We ran RPA@r²SCAN on TiVRu₂ (space group P4/mmm) and found that its ΔH_mix relative to VRu (Pm-3m) and TiRu (Pm-3m) is 13.26 meV atom⁻¹.